When an O atom (bonded to 2 In and 1 Ga; 2.75 Å from the defect) at an O vacancy (charge 0; the missing O was bonded to 3 Ga; nearest metals Ga at 1.5 Å, Ga at 2.0 Å, Ga at 2.1 Å, In at 3.5 Å and Ga at 3.7 Å) in amorphous In-Ga-O with In:Ga = 1:5 is calculated with r²SCAN (remark: such values missed their lab check; a learned potential made the glass), the ¹⁷O QCC (C_Q) is 5.45 MHz and the asymmetry parameter η of the electric field gradient tensor is 0.81.
When an O atom (bonded to 1 In and 2 Ga; 2.50 Å from the defect) at an O vacancy holding one H (charge +1; as H on metal; the missing O was bonded to 1 In, 1 Ga and 1 Zn; nearest metals Ga at 1.8 Å, Zn at 1.9 Å, In at 2.3 Å, Ga at 3.2 Å and Ga at 3.5 Å) in amorphous oxide with a metal composition of In:Ga:Zn = 3:2:1 is calculated with r²SCAN (remark: such values missed their lab check; a learned potential made the glass), the ¹⁷O QCC (C_Q) is 5.66 MHz and the asymmetry parameter η of the electric field gradient tensor is 0.48.
When an O atom (bonded to 2 In and 1 Ga; 3.95 Å from the defect) at an O vacancy (charge 0; the missing O was bonded to 3 In; nearest metals In at 1.6 Å, In at 1.8 Å, In at 2.3 Å, Ga at 3.6 Å and In at 3.8 Å) in amorphous In-Ga oxide (In:Ga = 3:1) is calculated with r²SCAN (remark: such values missed their lab check; a learned potential made the glass), the ¹⁷O QCC (C_Q) is 5.63 MHz and the asymmetry parameter η of the electric field gradient tensor is 0.52.
When an O atom (bonded to 3 Ga; 3.22 Å from the defect) at an O vacancy (charge 0; the missing O was bonded to 3 Ga; nearest metals Ga at 1.6 Å, Ga at 1.7 Å, Zn at 3.4 Å, Zn at 3.4 Å and Ga at 3.5 Å) in amorphous Ga-Zn-O with Ga:Zn = 2:1 is calculated with HSE06 on r2SCAN geometries (remark: such values missed their lab check; a learned potential made the glass; includes a lasting rearrangement of the glass), the ¹⁷O QCC (C_Q) is 6.20 MHz.